Crystal	System	Theory	Δz(TiO, t = 111.62 fs) [angstrom]	Δz(TiO, t = 148.1 fs) [angstrom]	Δz(TiO, t = 190.21 fs) [angstrom]
clean TiN(100) after replacing N with 2 O at 11.2 nm⁻²	recoil ejection of TiO from the surface, kick along the outward normal to the group TiO as a whole with ligands that it shared with its neighbours, which has 4 Ti-O and 2 O-Ti bonds to the surface and whose Ti lies 0.44 Å below the highest atom, 0.71 nm² cell at 0 K, one trajectory after a recoil of 11.08 eV	r2SCAN molecular dynamics	3.53	4.02	4.52